Computed values

| Compound | Symmetry | Method | Result | observed |
|---|---|---|---|---|
| SrPtF₆ | P-31c, No. 163 | HSE06 | electronic permittivity 2.28; refractive index 1.51; birefringence 0.029; reflectance below the gap 0.041; electronic polarisability 8.98 Å³ per formula unit | - |
| Cu3(AsO4)2 | P-1 | r2SCAN and HSE06 | electronic permittivity 3.58; ionic permittivity 3.81; refractive index 1.89; birefringence 0.184; reflectance below the gap 0.095; electronic polarisability 17.0 Å³ per formula unit | Cu3(AsO4)2 (lammerite, P21/c): refractive index = 1.9 (at 589 nm) |
| CrTiGeO₆ | P4₂nm, No. 102 | HSE06 | electronic permittivity 6.16; refractive index 2.48; birefringence 0.057; reflectance below the gap 0.181; electronic polarisability 13.3 Å³ per formula unit | - |
| Sr2InRuO6 | P21/c | r2SCAN and HSE06 | electronic permittivity 5.04; ionic permittivity 14.9; refractive index 2.25; birefringence 0.010; reflectance below the gap 0.147; electronic polarisability 17.9 Å³ per formula unit | - |
| CaFeTi2O6 | P42/nmc | HSE06 | electronic permittivity 5.57; refractive index 2.36; birefringence 0.026; reflectance below the gap 0.164; electronic polarisability 15.3 Å³ per formula unit | - |
| PrSbO₄ | P2₁/c, No. 14 | HSE06 | electronic permittivity 3.95; refractive index 1.99; birefringence 0.057; reflectance below the gap 0.109; electronic polarisability 9.61 Å³ per formula unit | - |
| SrCu₂GeS₄ | P3₂21, No. 154 | HSE06 | electronic permittivity 6.01; refractive index 2.45; birefringence 0.001; reflectance below the gap 0.177; electronic polarisability 24.7 Å³ per formula unit | - |
| SiO₂ | Cc, No. 9 | HSE06 | electronic permittivity 2.11; refractive index 1.45; birefringence 0.003; reflectance below the gap 0.034; electronic polarisability 2.90 Å³ per formula unit | refractive index = 1.47 (tridymite, at 589 nm, average over directions), size of the birefringence = 0.004 (tridymite (monoclinic), at 589 nm); SiO2 (amorphous): electronic permittivity = 2.1 |
| Sr6CdHf(BO3)6 | R-3 | HSE06 | electronic permittivity 3.01; refractive index 1.74; birefringence 0.033; reflectance below the gap 0.072; electronic polarisability 38.6 Å³ per formula unit | - |
| ZnGa2Se3S | P1 | HSE06 | electronic permittivity 6.14; refractive index 2.48; birefringence 0.033; reflectance below the gap 0.181; electronic polarisability 24.7 Å³ per formula unit | - |
| Ba₂LaInS₅ | Cmc2₁, No. 36 | HSE06 | electronic permittivity 5.23; refractive index 2.29; birefringence 0.070; reflectance below the gap 0.153; electronic polarisability 34.6 Å³ per formula unit | - |
| Zr₃TiO₈ | I-42m, No. 121 | HSE06 | electronic permittivity 4.80; refractive index 2.19; birefringence 0.119; reflectance below the gap 0.139; electronic polarisability 17.7 Å³ per formula unit | - |
| AuScO₃ | Cmmm, No. 65 | r2SCAN | electronic permittivity 6.21; ionic permittivity 10.2; refractive index 2.49; birefringence 0.416; reflectance below the gap 0.183; electronic polarisability 9.74 Å³ per formula unit | - |
| SrSnOTe | Pnma, No. 62 | r2SCAN and r2SCAN+rVV10 | electronic permittivity 8.95; ionic permittivity 17.8; refractive index 2.99; birefringence 0.953; reflectance below the gap 0.249; electronic polarisability 17.9 Å³ per formula unit | - |
| Mg₃TeSe₂ | Cc, No. 9 | HSE06 | electronic permittivity 4.55; refractive index 2.13; birefringence 0.003; reflectance below the gap 0.131; electronic polarisability 22.0 Å³ per formula unit | - |
| MnHfSnO6 | P42nm | HSE06 | electronic permittivity 5.15; refractive index 2.27; birefringence 0.135; reflectance below the gap 0.151; electronic polarisability 14.1 Å³ per formula unit | - |